Calculated properties

formation of [NbO(NH₂OH)(OH)₃(H₂O)] and H₂O from [NbO(OH)₃(H₂O)₂] and NH₂OH in aqueous solution, ligand, in any protonation state: hydroxylamine; PBE0-D3(BJ)/SMD//B3LYP-D4 with 12 explicit outer waters (remark: not checked against measurements, and ωB97M-V/SMD's mean absolute error on binding constants is 1.8 log units); logarithm of the equilibrium constant (log_10 K) at 25 °C: 5.1
formation of [Si(C₂H₅O₂)(OH)₃] and H₂O from [Si(OH)₄] and C₂H₆O₂ in aqueous solution, ligand, in any protonation state: ethylene glycol; LC-ωPBE-D3(BJ)/SMD//B3LYP-D4 with no outer waters (remark: not checked against measurements, and ωB97M-V/SMD's mean absolute error on binding constants is 8.1 log units); logarithm of the equilibrium constant (log_10 K) at 25 °C: -1.8
[MoO₂(C₆H₅O₂)(OH)(H₂O)](aq) + C₆H₆O₂ ⇌ [MoO₂(C₆H₅O₂)₂](aq) + 2 H₂O, ligand, in any protonation state: catecholate; r²SCAN-D4/SMD//B3LYP-D4 with no outer waters (remark: not checked against measurements, and ωB97M-V/SMD's mean absolute error on binding constants is 8.1 log units); logarithm of the equilibrium constant (log_10 K) at 25 °C: 0.2
aqueous-phase addition reaction [TiOF₄]²⁻ + HF → [TiF₅(OH)]²⁻; DLPNO-CCSD(T)/CBS//B3LYP-D4 plus ωB97M-V/SMD solvation with no outer waters (remark: not checked against measurements, and ωB97M-V/SMD's mean absolute error on binding constants is 8.1 log units); logarithm of the equilibrium constant (log_10 K) at 25 °C: 4.6
reaction [B(HO₂)(OH)₃]⁻ + H₂O₂ ⇌ [B(HO₂)₂(OH)₂]⁻ + H₂O in aqueous solution, ligand, in any protonation state: peroxide; PBE0-D3(BJ)/SMD//B3LYP-D4 with no outer waters (remark: not checked against measurements, and ωB97M-V/SMD's mean absolute error on binding constants is 8.1 log units); logarithm of the equilibrium constant (log_10 K) at 25 °C: 0.8
[PtCl₄(OH)₂]²⁻ + H⁺ + Cl⁻ ⇌ [PtCl₅(OH)]²⁻ + H₂O in water; ωB97M-V/C-PCM//B3LYP-D4 with no outer waters and a literature proton hydration energy (remark: not checked against measurements, and ωB97M-V/SMD's mean absolute error on binding constants is 8.1 log units); logarithm of the equilibrium constant (log_10 K) at 25 °C: 8.9
the aqueous equilibrium [ReO2F3(H2O)] + HF ⇌ [ReO2F3(HF)] + H2O; DLPNO-CCSD(T)/CBS//B3LYP-D4 plus ωB97M-V/SMD solvation with no outer waters (remark: not checked against measurements, and ωB97M-V/SMD's mean absolute error on binding constants is 8.1 log units); logarithm of the equilibrium constant (log_10 K) at 25 °C: -8.5
[TaO(OH)₃(H₂O)₂](aq) + C₃H₇NO₃ ⇌ [Ta(C₃H₆NO₃)(OH)₄](aq) + 2 H₂O, ligand, in any protonation state: L-serinate; ωB97M-V/C-PCM//B3LYP-D4 with no outer waters (remark: not checked against measurements, and ωB97M-V/SMD's mean absolute error on binding constants is 8.1 log units); logarithm of the equilibrium constant (log_10 K) at 25 °C: 12.7
formation of [B(H₂PO₄)(OH)₂] and H₂O from [B(OH)₃] and H₃PO₄ in aqueous solution, ligand, in any protonation state: phosphate; LC-ωPBE-D3(BJ)/SMD//B3LYP-D4 with no outer waters (remark: not checked against measurements, and ωB97M-V/SMD's mean absolute error on binding constants is 8.1 log units); logarithm of the equilibrium constant (log_10 K) at 25 °C: -2.5
the aqueous equilibrium [VO2(OH)2]⁻ + C6H6O2 ⇌ [VO2(C6H5O2)(OH)]⁻ + H2O, ligand, in any protonation state: catecholate; DLPNO-CCSD(T)/CBS//B3LYP-D4 plus ωB97M-V/SMD solvation with no outer waters (remark: not checked against measurements, and ωB97M-V/SMD's mean absolute error on binding constants is 8.1 log units; a large T1 diagnostic); logarithm of the equilibrium constant (log_10 K) at 25 °C: 1.3
formation of [Ge(H₃SiO₄)(OH)₃] and H₂O from [Ge(OH)₄] and H₄SiO₄ in aqueous solution, ligand, in any protonation state: silicate; PBE0-D3(BJ)/SMD//B3LYP-D4 with 12 explicit outer waters (remark: not checked against measurements, and ωB97M-V/SMD's mean absolute error on binding constants is 1.8 log units); logarithm of the equilibrium constant (log_10 K) at 25 °C: 0.9
formation of [Hf(HO₂)(OH)(H₂O)₅]²⁺ from [Hf(OH)₂(H₂O)₆]²⁺ and H₂O₂ with release of 2 H₂O in aqueous solution, ligand, in any protonation state: peroxide; ωB97M-V/SMD//B3LYP-D4 with no outer waters (remark: not checked against measurements, and ωB97M-V/SMD's mean absolute error on binding constants is 8.1 log units); logarithm of the equilibrium constant (log_10 K) at 25 °C: 3.9; standard Gibbs free energy of reaction at 25 °C: -22.4 kJ/mol
formation of [SnF₄(H₂O)₂] and H₂O from [SnF₃(OH)(H₂O)₂] and HF in aqueous solution; r²SCAN-D4/SMD//B3LYP-D4 with no outer waters (remark: not checked against measurements, and ωB97M-V/SMD's mean absolute error on binding constants is 8.1 log units); logarithm of the equilibrium constant (log_10 K) at 25 °C: 6.3
reaction [SiO₂(OH)₂]²⁻ + C₆H₈O₇ ⇌ [Si(C₆H₅O₇)(OH)₃]²⁻ + H₂O in aqueous solution, ligand, in any protonation state: citrate; r²SCAN-D4/SMD//B3LYP-D4 with no outer waters (remark: not checked against measurements, and ωB97M-V/SMD's mean absolute error on binding constants is 8.1 log units); logarithm of the equilibrium constant (log_10 K) at 25 °C: 28.7
[Zr(OH)₄(H₂O)₂](aq) + C₂H₆O₂ ⇌ [Zr(C₂H₅O₂)(OH)₃(H₂O)](aq) + 2 H₂O, ligand, in any protonation state: ethylene glycol; r²SCAN-D4/SMD//B3LYP-D4 with 12 explicit outer waters (remark: not checked against measurements, and ωB97M-V/SMD's mean absolute error on binding constants is 1.8 log units); logarithm of the equilibrium constant (log_10 K) at 25 °C: 1.3
formation of [BF(OH)₂] and H₂O from [B(OH)₃] and HF in aqueous solution; r²SCAN-D4/SMD//B3LYP-D4 with no outer waters (remark: not checked against measurements, and ωB97M-V/SMD's mean absolute error on binding constants is 8.1 log units); logarithm of the equilibrium constant (log_10 K) at 25 °C: 2.9
reaction [SiO₂(OH)₂]²⁻ + C₆H₆O₂ ⇌ [SiO(C₆H₄O₂)(OH)₂]²⁻ + H₂O in aqueous solution, ligand, in any protonation state: catecholate; PBE0-D3(BJ)/SMD//B3LYP-D4 with no outer waters (remark: not checked against measurements, and ωB97M-V/SMD's mean absolute error on binding constants is 8.1 log units); logarithm of the equilibrium constant (log_10 K) at 25 °C: 8.8
reaction [TaO(OH)₄(H₂O)]⁻ + C₂H₄O₂ ⇌ [Ta(C₂H₃O₂)(OH)₅]⁻ + H₂O in aqueous solution, ligand, in any protonation state: acetate; r²SCAN-D4/SMD//B3LYP-D4 with 12 explicit outer waters (remark: not checked against measurements, and ωB97M-V/SMD's mean absolute error on binding constants is 1.8 log units); logarithm of the equilibrium constant (log_10 K) at 25 °C: 5.6
reaction [MoO₃(C₂H₄NO₂)(OH)]²⁻ + C₂H₅NO₂ ⇌ [MoO₃(C₂H₄NO₂)₂]²⁻ + H₂O in aqueous solution, ligand, in any protonation state: glycinate; ωB97M-V/SMD//B3LYP-D4 with no outer waters (remark: not checked against measurements, and ωB97M-V/SMD's mean absolute error on binding constants is 8.1 log units); logarithm of the equilibrium constant (log_10 K) at 25 °C: 4.6; standard Gibbs free energy of reaction at 25 °C: -26.4 kJ/mol
formation of [Si(C₇H₅O₃)(OH)₃] and H₂O from [Si(OH)₄] and C₇H₆O₃ in aqueous solution, ligand, in any protonation state: salicylate; ωB97M-V/SMD//B3LYP-D4 with 12 explicit outer waters plus a DLPNO-CCSD(T) correction found without them (remark: not checked against measurements, and ωB97M-V/SMD's mean absolute error on binding constants is 1.8 log units); logarithm of the equilibrium constant (log_10 K) at 25 °C: -2.9
formation of [Si(C₆H₄NO₂)(OH)₃] and H₂O from [Si(OH)₄] and C₆H₅NO₂ in aqueous solution, ligand, in any protonation state: picolinate; PBE0-D3(BJ)/SMD//B3LYP-D4 with no outer waters (remark: not checked against measurements, and ωB97M-V/SMD's mean absolute error on binding constants is 8.1 log units); logarithm of the equilibrium constant (log_10 K) at 25 °C: -4.2
reaction [HfF(OH)₅]²⁻ + HF ⇌ [HfF₂(OH)₄]²⁻ + H₂O in aqueous solution; ωB97M-V/SMD//B3LYP-D4 with no outer waters (remark: not checked against measurements, and ωB97M-V/SMD's mean absolute error on binding constants is 8.1 log units); logarithm of the equilibrium constant (log_10 K) at 25 °C: 13.4; standard Gibbs free energy of reaction at 25 °C: -76.7 kJ/mol
aqueous equilibrium [SiO(OH)3]⁻ + HF ⇌ [SiF(OH)4]⁻; ωB97M-V/C-PCM//B3LYP-D4 with no outer waters (remark: not checked against measurements, and ωB97M-V/SMD's mean absolute error on binding constants is 8.1 log units); logarithm of the equilibrium constant (log_10 K) at 25 °C: 11.2
[Zr(OH)₄(H₂O)₂](aq) + C₁₀H₁₆N₂O₈ ⇌ [Zr(C₁₀H₁₂N₂O₈)(H₂O)₂](aq) + 4 H₂O, ligand, in any protonation state: ethylenediaminetetraacetate; ωB97M-V/C-PCM//B3LYP-D4 with no outer waters (remark: not checked against measurements, and ωB97M-V/SMD's mean absolute error on binding constants is 8.1 log units); logarithm of the equilibrium constant (log_10 K) at 25 °C: 38.8
formation of [Zr(C₃H₂O₄)(OH)₂(H₂O)₃] and H₂O from [Zr(OH)₄(H₂O)₂] and C₃H₄O₄ in aqueous solution, ligand, in any protonation state: malonate; LC-ωPBE-D3(BJ)/SMD//B3LYP-D4 with no outer waters (remark: not checked against measurements, and ωB97M-V/SMD's mean absolute error on binding constants is 8.1 log units); logarithm of the equilibrium constant (log_10 K) at 25 °C: 9.0
the aqueous equilibrium [Zr(OH)4(H2O)2] + C2H8O7P2 ⇌ [Zr(C2H5O7P2)(OH)(H2O)4] + H2O, ligand, in any protonation state: 1-hydroxyethane-1,1-diphosphonate; r²SCAN-D4/SMD//B3LYP-D4 with no outer waters (remark: not checked against measurements, and ωB97M-V/SMD's mean absolute error on binding constants is 8.1 log units); logarithm of the equilibrium constant (log_10 K) at 25 °C: 18.0
aqueous equilibrium [B(OH)4]⁻ + C6H6O2 ⇌ [B(C6H4O2)(OH)2]⁻ + 2 H2O, ligand, in any protonation state: catecholate; ωB97M-V/SMD//B3LYP-D4 with 12 explicit outer waters plus a DLPNO-CCSD(T) correction found without them (remark: not checked against measurements, and ωB97M-V/SMD's mean absolute error on binding constants is 1.8 log units); logarithm of the equilibrium constant (log_10 K) at 25 °C: 5.2
[ReO₃(OH)(H₂O)](aq) + H₄SiO₄ ⇌ [ReO₃(H₃SiO₄)(H₂O)₂](aq), ligand, in any protonation state: silicate; r²SCAN-D4/SMD//B3LYP-D4 with no outer waters (remark: not checked against measurements, and ωB97M-V/SMD's mean absolute error on binding constants is 8.1 log units); logarithm of the equilibrium constant (log_10 K) at 25 °C: -2.2
the aqueous equilibrium [SiF(OH)4]⁻ + HF ⇌ [SiF2(OH)3]⁻ + H2O; PBE0-D3(BJ)/SMD//B3LYP-D4 with no outer waters (remark: not checked against measurements, and ωB97M-V/SMD's mean absolute error on binding constants is 8.1 log units); logarithm of the equilibrium constant (log_10 K) at 25 °C: 11.3
[WO₂(OH)₂(H₂O)₂](aq) + C₂H₂O₄ ⇌ [WO(C₂O₄)(OH)₂(H₂O)](aq) + 2 H₂O, ligand, in any protonation state: oxalate; ωB97M-V/C-PCM//B3LYP-D4 with no outer waters (remark: not checked against measurements, and ωB97M-V/SMD's mean absolute error on binding constants is 8.1 log units); logarithm of the equilibrium constant (log_10 K) at 25 °C: 4.3
aqueous-phase addition reaction [WO₄]²⁻ + HF → [WO₃F(OH)]²⁻; ωB97M-V/C-PCM//B3LYP-D4 with no outer waters (remark: not checked against measurements, and ωB97M-V/SMD's mean absolute error on binding constants is 8.1 log units); logarithm of the equilibrium constant (log_10 K) at 25 °C: 6.2
aqueous equilibrium [TaO(OH)4(H2O)]⁻ + C2H2O4 ⇌ [Ta(C2O4)(OH)4]⁻ + 2 H2O, ligand, in any protonation state: oxalate; PBE0-D3(BJ)/SMD//B3LYP-D4 with 12 explicit outer waters (remark: not checked against measurements, and ωB97M-V/SMD's mean absolute error on binding constants is 1.8 log units); logarithm of the equilibrium constant (log_10 K) at 25 °C: 15.1